We ran DFT-r2SCAN on Si7C in C2/m and found that its minimum first-shell distance around C is 1.949 Å and its longest C–X distance (X = first-shell neighbor) is 2.114 Å. We ran DFT-r2SCAN on Sn2Si4C5Ge in Cm and found that its minimum first-shell distance around C is 1.854 Å and its longest C–X distance (X = first-shell neighbor) is 1.986 Å. When Nb4CN3 in Pm is calculated with DFT-PBE, the minimum first-shell distance around C is 2.178 Å and the longest C–X distance (X = first-shell neighbor) is 2.549 Å. We ran DFT-r2SCAN on Nb2Ti4C3N3 in Pm and found that its minimum first-shell distance around C is 2.118 Å and its longest C–X distance (X = first-shell neighbor) is 2.183 Å.